monoclinic Mo4SSeTe6 (Pm, #6), -0.5% uniaxial deformation along [010]
functional: r2SCAN+D3(BJ)
hole mass (harmonic mean over directions): 1.392 m_e
energy relative to the unstrained cell: 0.291 meV/atom
uniaxial stress, positive in tension: -0.703 GPa

tetragonal barium lead hafnium oxide (BaPbHf2O6) (P4/mmm, #123), -2.4% biaxial strain parallel to (001), zero out-of-plane strain
functional: vdW-DF
remark: doubtful
hole mass (harmonic mean over directions): 0.540 m_e

trigonal yttrium aluminum nitride (YAlN2) (P3m1, #156)
functional: DFT (LDA)
hole mass (harmonic mean over directions): 1.829 m_e

anatase HfO2 (I41/amd, #141)
functional: GLLB-SC
hole mass (harmonic mean over directions): 1.144 m_e

rhombohedral aluminum gallium oxide (AlGaO3) (R3c, #161)
functional: DFT (PBEsol)
hole mass (harmonic mean over directions): 1.470 m_e

In2TeSe (P63mc)
functional: r2SCAN+D3(BJ)
hole mass (harmonic mean over directions): 0.184 m_e
shear modulus (Hill average): 13.37 GPa
Young's modulus (Hill average): 33.80 GPa
elastic constant C11: 60.50 GPa
elastic constant C12: 18.90 GPa

rhombohedral PbGePAs (R3m, #160)
functional: DFT (LDA)
remark: doubtful: the gap is so narrow that the bands may be inverted
hole mass (harmonic mean over directions): 0.380 m_e

zinc-blende CdSe (F-43m, #216), -1% (001) biaxial strain
functional: r2SCAN+rVV10
hole mass (harmonic mean over directions): 0.218 m_e
energy relative to the unstrained cell: 0.727 meV/atom
mean in-plane stress, positive in tension: -0.405 GPa
observed: unstrained CdSe (P63mc): hole mass = 0.6 m_e (density-of-states)

Na3AlCSe (Ima2), -2% biaxial strain in the (001) plane
functional: DFT (PBEsol)
remark: doubtful
hole mass (harmonic mean over directions): 1.629 m_e

monoclinic indium gallium aluminum nitride (InGa6AlN8) (Cm, #8), +3% [100] uniaxial strain, lateral dimensions fixed
functional: DFT (PBEsol)
hole mass (harmonic mean over directions): 0.477 m_e
energy relative to the unstrained cell: 10.89 meV/atom
uniaxial stress, positive in tension: 9.930 GPa

In5P4As (I-4)
functional: PBE+D3
hole mass (harmonic mean over directions): 0.078 m_e
shear modulus (Hill average): 29.56 GPa
Young's modulus (Hill average): 76.30 GPa
elastic constant C11: 93.52 GPa
elastic constant C12: 40.51 GPa

Na2GeO3 (Cmc21), -3% biaxial strain in the (001) plane
functional: GLLB-SC
remark: doubtful
hole mass (harmonic mean over directions): 3.671 m_e

LiBiO3 (C2/m)
functional: DFT (PBE)
hole mass (harmonic mean over directions): 1.682 m_e

orthorhombic zirconium hafnium titanium sulfide (ZrHf2TiS8) (C222, #21)
functional: TPSS
remark: doubtful: the gap is so narrow that the bands may be inverted
hole mass (harmonic mean over directions): 1.097 m_e

AlB2N3 (P63/mmc)
functional: GLLB-SC
remark: doubtful
hole mass (harmonic mean over directions): 1.228 m_e

orthorhombic GeSi2O6 (C222, #21), lattice fixed to that of SnSi2O6
functional: GLLB-SC
remark: doubtful
hole mass (harmonic mean over directions): 4.090 m_e

monoclinic SnGe7SSe7 (Pm, #6), +1.5% [001] uniaxial strain, lateral dimensions fixed
functional: optB88-vdW
hole mass (harmonic mean over directions): 0.403 m_e

trigonal Sn4ZrS8Se2 (P3m1, #156), +1.5% biaxial strain parallel to (0001), zero out-of-plane strain
functional: PBE+D3(BJ)
remark: doubtful
hole mass (harmonic mean over directions): 0.721 m_e

orthorhombic indium lithium telluride (InLiTe) (Pnma, #62)
functional: DFT (PBEsol)
hole mass (harmonic mean over directions): 0.310 m_e

monoclinic AlGa6P2As5 (Cm, #8)
functional: MS2
hole mass (harmonic mean over directions): 0.165 m_e

B3NP2 (P3m1), -0.75% uniaxial strain along [11-20]
functional: DFT (PBEsol)
hole mass (harmonic mean over directions): 0.348 m_e

tetragonal ZrSiO4 (P-421m, #113), external pressure of 2.5 GPa
functional: r2SCAN+rVV10
hole mass (harmonic mean over directions): 2.164 m_e

orthorhombic lead zinc fluoride (Pb2ZnF6) (Immm, #71)
functional: GLLB-SC
remark: doubtful
hole mass (harmonic mean over directions): 3.306 m_e

gallium nitride (GaN), -1% (0001) biaxial strain
functional: DFT (r2SCAN)
hole mass (harmonic mean over directions): 0.473 m_e
energy relative to the unstrained cell: 3.266 meV/atom
mean in-plane stress, positive in tension: -4.674 GPa
observed: unstrained GaN (P63mc): hole mass = 0.6 m_e (300 K)